Crystal	System	Theory	Remark	σ_peak (O K-edge absorption, 1st of 4 peaks) [Mb]	O K-edge XAS peak cross-section (peak 2 of 4) [Mb]	O K-edge NEXAFS cross section at the 3rd of 4 maxima [Mb]	O K-edge XAS intensity at the top of peak 4 of 4 (as a cross section) [Mb]
a-InGaZnO4 (cooling rate 3 K/ps)	O atom (neighbours Zn at 1.98 Å (which has 4 O), In at 2.08 Å (5 O), In at 2.13 Å (5 O), In at 2.54 Å (4 O); 3.09 Å from the defect) at an O vacancy (charge 0; the missing O was bonded to 3 In; nearest metals In at 1.9 Å, In at 2.0 Å, In at 2.1 Å, Zn at 2.9 Å and Ga at 3.4 Å), 1 eV line broadening, absolute energy scale set by the measured peak of ZnO	LAK with a full core hole on r2SCAN geometries	not checked against measurements; a learned potential made the glass	0.87	0.95	0.71	0.42